Computed values

Compound & Symmetry & System & Method & Remark & Result \\
\hline
BaSrZnB2O6 & Cm & - & GGA-PBEsol & without LO-TO splitting & highest Γ-point phonon frequency 1232 cm-1 \\
scandium copper silicide ScCuSi & P6$_3$/mmc & biaxial ε$_∥$ = -0.8%, (0001) plane & PET-MAD-S 1.6 (machine-learned potential) & - & mean atomic volume 15.7 A^3/atom \\
strontium magnesium germanide SrMg$_4$Ge$_3$ & P4/mmm & - & HSE & doubtful: it includes the strain energy of another functional's geometry & ΔH$_f$ -0.43 eV atom⁻¹ \\
magnesium yttrium carbide MgY$_3$C & Pm$\bar{3}$m & - & HISS & - & electronic density of states near the Fermi level (within about 0.2 eV) 0.758 states/eV per atom \\